| formula | space group | system | functional | remark | formation energy ΔE$_f$ with the Fermi level at the center of the bandgap [eV] |
|---|---|---|---|---|---|
| Sn3TeSe8 | R-3m | Sb on Te's site, in the growth that favours it most | r²SCAN+rVV10 with HSE06 band edges | further charges may be stable | 0.07 |